TmPtOS₂Cl (P-3m1); r2SCAN+rVV10; free path beyond which half of the heat is carried at 300 K by the Boltzmann equation in r2SCAN: 159.8 nm; mean lattice thermal conductivity with one isotope of each element at 300 K by the Boltzmann equation in r2SCAN: 42.86 W/(m K); share of the heat-carrying phonons' scattering that is by four-phonon collisions at 300 K by the Boltzmann equation in r2SCAN: 5 %
Ca3Co(CN)3 (P63/m), temperature: 300; DFT (r2SCAN); free path beyond which half of the heat is carried at 300 K by the Boltzmann equation in r2SCAN: 9.8 nm